r²SCAN+rVV10 gives the band of the Si-O stretch of OH bonded to Si (mixed with the bend of OH bonded to Si; motion of the slab's own bonds; the higher in wavenumber of 2 such; 5 modes per cell) at the reacting site after the step O-MoOCl3* + H → O-MoOCl2* + HCl (earlier: MoOCl4 binds at O-H and loses Cl as HCl) on α-cristobalite SiO2(101) with 4.9 single silanols per nm² (1.6 nm² cell) (remark: such values missed their lab check in r2SCAN+rVV10; the product may have lower forms) an intensity-weighted centroid of the harmonic frequencies of 966 1/cm and a harmonic frequency of the deuterated isotopologue (D replacing H) of 924 1/cm. rev-vdW-DF2 gives the band of the bend of NH bonded to two Si (the highest in wavenumber of 3 such; one mode per cell) at the reacting site after the step N-H* + HfBr4 → N-HfBr3* + HBr on NH2/NH-terminated β-Si3N4(0001) (6.0 NH2 nm⁻², 6.0 NH nm⁻²) (simulation cell of 1.5 nm²) (remark: such values missed their lab check in r2SCAN+rVV10; the product may have lower forms) an ω_harm of 1250 1/cm.